According to r²SCAN+rVV10, Bi3GaSe6 (No. 36) has an average Bader charge of Bi of 1.21 e, an average Bader charge of Ga of 1.07 e and an average Bader charge of Se of -0.78 e.
At the r2SCAN level, La2GeSi (No. 38) shows an average Bader charge of La of 1.22 e, an average Bader charge of Ge of -1.27 e and an average Bader charge of Si of -1.18 e.
At the r2SCAN level, KCdAu3(CN)6 (No. 149) shows an average Bader charge of K of 0.88 e, an average Bader charge of Cd of 1.43 e, an average Bader charge of Au of 0.34 e, an average Bader charge of C of 0.90 e and an average Bader charge of N of -1.46 e.
According to r2SCAN, Pd8Al2Sn (No. 71) has an average Bader charge of Pd of -0.58 e, an average Bader charge of Al of 1.87 e and an average Bader charge of Sn of 0.87 e.
According to r2SCAN, Ba4MgIn3 (No. 123) has an average Bader charge of Ba of 1.09 e, an average Bader charge of Mg of -0.49 e and an average Bader charge of In of -1.28 e.
At the r2SCAN level, PdAg4Au3 (No. 12) shows an average Bader charge of Pd of -0.09 e, an average Bader charge of Ag of 0.16 e and an average Bader charge of Au of -0.18 e.
At the r2SCAN level, YbPdGe2 (No. 71) shows an average Bader charge of Yb of 1.46 e, an average Bader charge of Pd of -0.87 e and an average Bader charge of Ge of -0.29 e.
At the r2SCAN level, Zr2V3Mo (No. 166) shows an average Bader charge of Zr of 1.10 e, an average Bader charge of V of -0.19 e and an average Bader charge of Mo of -1.64 e.